## Au$_{3}$Zr(100) slab [No. 59], 12.0 Å thick film
WC results
remark: doubtful: it includes the strain energy of another functional's geometry
surface energy: 1.47 J/m2

## SrMgSi [Pnma], (100) surface, 7.7 Å film
PBEsol results
ionization energy: 3.45 eV

## V$_{4}$Cu$_{3}$NaO$_{12}$ [No. 204]
PBEsol results
density of states within about 0.4 eV of the Fermi level: 0.360 states/eV per atom

## SrMgZnF6 [P312]
PBEsol results
remark: doubtful
hole mass (harmonic mean over directions): 4.968 m_e

## Cu$_{8}$TeSe$_{3}$S$_{4}$ [No. 1]
r2SCAN results
volume: 19.0 Å³/atom

## Cd3ZnSe3Te [Pm], Hg substituting for Zn, 1 in 4
r2SCAN results
lattice constant a: 7.112 Å
lattice constant b: 4.359 Å
lattice constant c: 7.527 Å
mean distance from the doped site to its 4 nearest neighbours: 2.740 Å
change in volume per atom: 1.479 %

## PdRh$_{4}$V$_{5}$ [No. 123], point defect Ti$_{\mathrm{V}}$ (site 1 of 3), x_Ti = 20%
LDA results
density of states within about 0.4 eV of the Fermi level: 1.134 states/eV per atom

## SnInAu$_{2}$Ba(110) slab [No. 129], 7.3 Å thick film
r2SCAN results
mean distance to the nearest neighbour: 2.899 Å
distance between the film's outermost nuclei: 5.311 Å
shortest distance between two atoms: 2.700 Å

## Pd$_{4}$As(101) slab [No. 114], 7.6 Å thick film
TM results
density of states within about 0.2 eV of the Fermi level: 0.614 states/eV per atom

## CdS(11$\bar{2}$0) slab [No. 160], 6.2 Å thick film
HSE06 results
mean distance to the nearest neighbour: 2.481 Å
distance between the film's outermost nuclei: 4.405 Å
shortest distance between two atoms: 2.447 Å

## Ga$_{8}$Se$_{5}$S$_{3}$ [No. 156], point defect Va$_{\mathrm{Se}}^{×}$ (site 4 of 5), 48-atom host supercell, chemical potentials taken from the elemental phases
r2SCAN results
remark: doubtful: it includes the strain energy of another functional's geometry
defect formation energy: 2.86 eV

## Cu$_{3}$La$_{2}$Si [No. 194]
PBEsol results
energy of formation: -0.34 eV/atom